Calculated properties

crystal; symmetry; system; theory; remark; result
(0001)-oriented beta-Si3N4 with surface concentrations of 6.0 NH2/nm2 and 6.0 NH/nm2; -; reaction N-H* + TiBr4 → N-TiBr3* + HBr (first ligand exchange), lateral cell size 1.50 nm²; r2SCAN+rVV10; "this method missed its lab check on barriers; a lower path may exist"; "energy barrier from an intermediate 0.89 eV; TS energy relative to isolated reactants -0.06 eV; E_a,rev from an intermediate 0.24 eV; overall energy barrier including desorption (largest rise from any state to a subsequent one) 0.93 eV"
antiparallel bilayer of GaSe-type AlSe on ZrS2 in AbC CbbC stacking; -; site letters run upward, cations lowercase and anions uppercase, layers constrained to equal in-plane lattice constants; optB86b-vdW; not checked against measurements; out-of-plane potential difference (top minus bottom, in vacuum) 202.9 mV
4H-SiC; P63mc; vanadium (V, which isn't a vacancy) on Si's site next to interstitial F, 4H polytype, charge +1, spin 1/2, on the quasi-cubic site of Si, about C1 symmetry, nucleus: C with 3 Si at 1.87 to 1.88 Å and 1 V at 1.91 Å, 1.91 Å from the atom with the most spin; HSE06; -; "isotropic HFCC for ¹³C -17.2 MHz; anisotropic ¹³C HFC A_aniso (A∥ = A_iso + 2A_aniso) -2.18 MHz; ∫(ρ↑ − ρ↓) dV over the atom's Voronoi cell -0.044 electrons; atomic s spin population ρ_s (PAW sphere) -0.003 electrons; N_p↑ − N_p↓ in the atom's PAW sphere -0.031 electrons"
cyclo[CCHCHCHCH] adsorbed on Si-terminated PtSi(011) (axes b < a < c) precovered with 12.7 Pt per nm²; -; 1.58 nm² cell; rev-vdW-DF2; "the surface itself rearranges; the layer rearranges into a lower form than its reference; an adsorbed state may be short-lived; the layer is metastable"; "net Bader charge of the adsorbate -0.19 e; adsorption-induced work function change -0.46 eV; top harmonic vibrational frequency of the adsorbed species 3124 cm^-1"
h-BN-like bulk Zn0.67Mg0.33O (layers kept flat) with 8.33% of the cations replaced by Na and 4.17% of the O atoms removed for charge compensation; -; zero stress, one Zn28Mg16Na4O46 special quasirandom structure (SQS); r2SCAN+rVV10; the same calculation in HSE06 missed its lab check; calculated VBM–CBM gap (counting any defect levels) 1.19 eV
amorphous Ga-Zn oxide (Ga:Zn = 1:1); -; "O atom (bonded to 1 Ga and 3 Zn; to 1 Ga and 2 Zn without the defect; 3.83 Å from the defect) at an O vacancy holding one H (charge +1; as H on metal; the missing O was bonded to 2 Ga and 1 Zn; nearest metals Ga at 1.8 Å, Ga at 2.7 Å, Zn at 3.0 Å, Zn at 3.5 Å and Ga at 3.6 Å)"; LAK on r2SCAN geometries; "such values missed their lab check; a learned potential made the glass"; ¹⁷O NMR quadrupolar coupling parameter C_Q 2.98 MHz
Ir_i in amorphous La2Hf2O7; -; E_F = E_g/2 above the VBM; HSE06 on r2SCAN geometries; "not checked against measurements; a learned potential made the glass"; ground-state charge state 1 e
rutile SnO2; P42/mnm; interstitial Au, in the lowest form on its migration path; PBEsol; not checked against measurements; "relaxation volume for q = +3, E_F at the VBM 17.1 Å3; relaxation volume (charge state +3, electron reservoir at the CBM) 42.8 Å3"
δ-ZnCl2(100) surface; -; reaction Zn(OH)* + Cl* → Zn vacancy + ZnCl(OH)(g) at a top Zn atom (originally bonded to 4 Cl), A = 1.82 nm² per surface cell; rev-vdW-DF2//r2SCAN+rVV10; not checked against measurements; energy change on desorption of the etch product 2.71 eV
zincblende BN; -; nearest-neighbor O_N–V_N pair, charge +1, spin 1/2, about Cs symmetry, nucleus: O with 3 B at 1.54 to 1.55 Å, part of the defect, 2.27 Å from the atom with the most spin; r2SCAN on HSE06 geometries; "this charge is never the stable one; in a test radical the isotropic part was over 25% off the all-electron value"; "¹⁷O isotropic hyperfine coupling constant -38.0 MHz; electron–nuclear dipolar coupling constant T for ¹⁷O (A∥ = A_iso + 2T) -4.94 MHz"
α-cristobalite SiO2(101) with 4.9 OCH3 per nm²; -; "surface O atom (bonded to Si, and to Ga of the adsorbate; 1.3 Å below the adsorbate-free surface's top heavy atom) beside reacted GaMe3 (split into C2H6Ga (on O) and C2H6 (with CH3 from the slab, with no bond to the surface)), coverage 0.61 per nm²"; r2SCAN ΔSCF on r2SCAN+rVV10 geometries; "its lab check passed, but had no case like this; other products may be lower"; "O 1s core ionization energy (relative to the vacuum level of the surface with no adsorbate, calibrated using one experimental peak) 535.25 eV; E_B(O 1s) − E_B(substrate O 1s) -1.60 eV; O 1s initial-state shift vs. the substrate line -1.19 eV; final-state contribution to the O 1s core-level shift relative to the substrate peak -0.41 eV"
hydroxylated monoclinic ZrO2(001), with 7.5 bridging OH per nm²; -; "reaction O-Zr(NMe2)3* + H2O → O-Zr(NMe2)2(OH)* + HNMe2 (co-reactant's ligand exchange; following O-H* + Zr(NMe2)4 → O-Zr(NMe2)3* + HNMe2; the grafted Zr is bonded to two O and one OH of the surface), 1.07 nm² cell"; HSE06-D3(BJ)//r2SCAN+rVV10; not checked against measurements; "E(pre-reaction complex) − E(surface) − E(gas-phase reactant) -0.85 eV; ΔE_rxn (separated reactants → separated products) -0.36 eV; energy of reaction ΔE_r at the most favourable site studied (reactants and products both separated) -0.89 eV; ΔE_rxn from separated reactants to products still adsorbed on the surface -1.32 eV; desorption energy of the gas-phase product 0.96 eV"
amorphous Ga2O3; -; "Ga atom (bonded to 4 O; to 5 O without the defect; 2.38 Å from the defect) at an O vacancy (charge +2; the missing O was bonded to 3 Ga; nearest metals Ga at 1.9 Å, Ga at 2.1 Å, Ga at 2.4 Å, Ga at 3.5 Å and Ga at 3.5 Å)"; r2SCAN; "such values missed their lab check; a learned potential made the glass"; "gallium-71 quadrupolar coupling C_Q 34.1 MHz; asymmetry parameter η of the electric field gradient tensor 0.11"
polar orthorhombic (Pca21) Hf0.5Zr0.5O2 with Ba on 6.25% of the cation sites and compensating vacancies on 3.12% of the O sites; -; (001) film at 0% biaxial strain, one quasi-random Hf15Zr15Ba2O62 cell, uniform polarization reversal with oxygen crossing the cation planes, through Pbcm; PBEsol; not checked against measurements; "ferroelectric switching barrier 128.0 meV per formula unit; reaction energy of polarization switching, E_final − E_initial, without dopant rearrangement 0.1 meV per formula unit; spontaneous polarization P_s (half the switched charge along c) 60.6 μC/cm²"
amorphous InGaZnO_x (In/Ga/Zn molar ratio 5/1/3); -; "In atom (bonded to 6 O; 2.49 Å from the defect) at interstitial H (charge +1; as a hydroxyl; nearest metals In at 2.5 Å, In at 2.6 Å, Zn at 2.6 Å, In at 2.7 Å and Zn at 2.7 Å)"; r2SCAN; "such values missed their lab check, which had only other elements; a learned potential made the glass"; "¹¹⁵In NQCC (C_Q) 205 MHz; asymmetry parameter η of the electric field gradient tensor 0.40"
elementary step MoOI2* + * → MoI2* + O* on Mo5Si3(110) with Si termination; -; -; optB88-vdW//rev-vdW-DF2; "the same calculation in rev-vdW-DF2 missed its lab check; the saddle has no imaginary mode on a rigid slab"; forward activation barrier from the adsorbed reactant 0.27 eV